Simulation summary

Q: What does PBEsol+SOC give for Sr₂OsBiO₆ (R3̄, #148) (at the lattice parameters of Ba₂OsBiO₆)?
A: The largest local spin magnetic moment μ_spin is 1.728 μB and the maximum absolute m_orb over all atomic sites is 0.135 μB.

Task: estimate the HSE result for Sc₄RuCo₂Zn (R3̄m, #166).
Answer: theoretical bandgap energy 0.00 eV